First-principles data

When orthorhombic TiIr2 (Pnma) is calculated with HSE06, the energy of formation is -0.88 eV per atom.

When rhombohedral B12SbP (R3m) is calculated with PBEsol, the volume is 9.5 Å³ per atom.

We ran PBEsol on tetragonal Li2CdSiS4 (I-4) and found that its elastic constant C13 is 37.88 GPa, its elastic constant C33 is 58.53 GPa, its elastic constant C44 is 25.90 GPa, its Poisson's ratio (Hill average) is 0.321, its longitudinal speed of sound in a polycrystal is 4.806 km/s and its transverse speed of sound in a polycrystal is 2.470 km/s.

We ran r2SCAN on a (001)-cut slab of CaTiF6 (about 8 Å thick, with Cl for the outermost F) and found that its electron affinity is 4.86 eV.

We ran SevenNet-0 (machine-learned potential) on a neutral Mo vacancy (V_{Mo}) in cubic Mo3Ni2N (P4132) (24-atom cell, from the pure elements) and found that its defect formation energy is 1.87 eV.

When the (110) face of cubic SrTl (Pm-3m) (17.0 Å film) is calculated with r2SCAN, the work function is 2.94 eV.

We ran PBEsol on the (100) face of orthorhombic Mg2Cd2ZnS5 (Imm2) (6.0 Å film) and found that its theoretical band gap is 2.05 eV.

We ran r2SCAN on a 2D sheet of trigonal Mg2MnI6 (P-31m) (1 layer) and found that its largest spin moment on one atom is 4.634 μB.

We ran PBEsol+SOC on the (110) face of L21 UNi2In (4.5 Å film) and found that its work function is 3.27 eV.

When a Sc-for-Ti substitution (Sc_{Ti}) in antiperovskite Ti3AlC (1 in 24) is calculated with HSE06, the density of states within about 0.4 eV of the Fermi level is 0.442 states/eV per atom.

We ran r2SCAN+rVV10 on the (001) face of orthorhombic TiCo (Cmcm) (6.0 Å film) and found that its theoretical band gap is 0.00 eV. As measured, bulk TiCo (Pm-3m) has a band gap of 0 eV (a metal, no gap).

We ran r2SCAN on orthorhombic LaYSi2 (Amm2) and found that its density is 4.924 g/cm³, its mean distance to the nearest neighbour is 2.769 Å, its lattice constant a is 6.499 Å, its lattice constant b is 4.469 Å, its lattice constant c is 13.19 Å and its mean distance from La to its 6 nearest neighbours is 3.106 Å.

We ran PET-OMat-S (machine-learned potential) on K2SrZn2S4 (C2/m) and found that its energy of formation is -1.24 eV per atom.

When the (100) face of tetragonal YScAs (P4/nmm) (12.2 Å film) is calculated with PBEsol, the density of states within about 0.2 eV of the Fermi level is 1.019 states/eV per atom.

When the (001) face of cubic V4CuTe8 (F-43m) (16.1 Å film) is calculated with MS-PBEl, the work function is 4.96 eV.

We ran HSE03 on trigonal HfNb3V2N6 (P3m1) and found that its density of states within about 0.4 eV of the Fermi level is 0.230 states/eV per atom.

When monoclinic BaPtAuBi2 (P21/m) is calculated with PET-OMAD-S (machine-learned potential), the shear modulus (Hill average) is 19.82 GPa, the Young's modulus (Hill average) is 54.27 GPa, the Poisson's ratio (Hill average) is 0.369, the longitudinal speed of sound in a polycrystal is 2.844 km/s, the transverse speed of sound in a polycrystal is 1.295 km/s and the elastic Debye temperature is 145.6 K.

We ran HSE06 on rhombohedral SnGe9Si6 (R3m) and found that its theoretical widest gap near the Fermi level is 0.818 eV and its theoretical gap between filled and empty levels is 0.818 eV.

We ran r2SCAN on the (100) face of tetragonal UBiTe (P4/nmm) (6.5 Å film) (remark: doubtful: it includes the strain energy of another functional's geometry) and found that its surface energy is 0.75 J/m².

We ran LDA on Mg substituting for Cu in Ca2CuO3 (Immm) (1 in 5) (remark: doubtful: it includes the strain energy of another functional's geometry) and found that its substitution energy is -2.28 eV.

When the (100) face of orthorhombic Sc3SeS2 (Immm) (5.5 Å film) is calculated with HSE12s, the density of states within about 0.2 eV of the Fermi level is 0.508 states/eV per atom.

When a neutral Sn vacancy (V_{Sn}) (6-fold site) in rhombohedral Sn2Ge3SiN8 (R3m) (28-atom cell, from the pure elements) is calculated with PET-OMat-S+D3(BJ) (machine-learned potential), the defect formation energy is 6.91 eV.

We ran r2SCAN on a Zn-for-In substitution (Zn_{In}) in tetragonal Ba4In2O (I41/amd) (1 in 8) and found that its substitution energy is 1.22 eV.

When monoclinic Na3Tl2Br5 (C2/m) is calculated with mBEEF, the hole mass (harmonic mean over directions) is 1.108 m_e.